1. Rh2NiTe4 (space group Fd-3m): DFT (PBE) total magnetic moment per atom 0.00 μB/atom